compound, symmetry, case, functional, remark, WF [eV]
LaAu2ZnAl, -, "(100) film, about 8 Å thick", WC, -, 3.40
Ag₂PdSn, No. 187, "(11-20) slab, 7.5 Å thin film", HLE17, -, 4.94
TiNb₂Mo₃, No. 123, "(101) slab, 12.0 Å thin film", MS-B86bl, -, 3.48
Co₃PdNi₂, No. 123, "(101) slab, 7.3 Å thin film", HISS, -, 4.28
Hf₄VN₄, No. 87, "(110) slab, 4.9 Å thin film", DFT-PBEsol, -, 3.05
Hf₄IrAu, No. 123, "(110) slab, 9.1 Å thin film", DFT-PBEsol, -, 4.00
SrNiGe₃, No. 107, "(100) slab, 8.7 Å thin film", DFT-HSE06, -, 3.89
PtPd₄Bi, -, "(010) thin film, thickness t ≈ 8 Å (ordered-cell indices), Au substitution at the outermost Pd sites", rMS-RPBEl, -, 4.94
Sc₅CoGa₄, No. 123, "(110) slab, 6.8 Å thin film", DFT-r2SCAN, -, 4.00
IrAuSn4, -, "(101) film, about 11 Å thick ({111} on the underlying cubic axes), with Pb for the outermost Sn", DFT (LDA), -, 3.88
ScIrO₄, No. 14, "(010) slab, 7.6 Å thin film", optB86b-vdW, -, 6.15
Ta₂VFe, No. 123, "(110) slab, 4.3 Å thin film", DFT-HSE06, doubtful, 4.49
ZrPd₄Zn₅, No. 123, "(110) slab, 8.7 Å thin film", HSE12s, -, 4.36
TiCoGa₂, No. 63, "(001) slab, 12.3 Å thin film", DFT (LDA), -, 4.57
Ni₅Ga₂Sb, No. 139, "(100) slab, 9.3 Å thin film", DFT-PBEsol, -, 4.76
CaLaPd₄Ge₂, No. 187, "(11-20) slab, 8.7 Å thin film", DFT-HSE06, -, 3.90
Ta2Te3, -, "Cl substituting for Te (site 2 of 3) in a sheet, 1 in 18", DFT-HSE06, -, 4.80
NbWS₃Se, No. 11, "2D form, 1 ML", HSE06+D3(BJ), doubtful, 6.08
tungsten diselenide, -, "tantalum on the tungsten site in a sheet, site fraction 1/12", DFT (LDA), doubtful, 5.54
ScIrSn, No. 189, "(10-10) slab, 6.5 Å thin film", r2SCAN+D3(BJ), -, 3.92
TiNbMo4Ru2, R-3m, "(10-10) surface, 6.4 Å film", DFT-HSE06, -, 3.92
Pd₈AgZn₂, No. 71, "(001) slab, 11.9 Å thin film", optB88-vdW, -, 5.25
Fe2Pd8Au, C2/m, "(110) surface, 11.2 Å film", DFT-r2SCAN, -, 4.57
Sc₂Co₃Si, No. 194, "(10-10) slab, 8.6 Å thin film", DFT-HSE06, doubtful, 3.38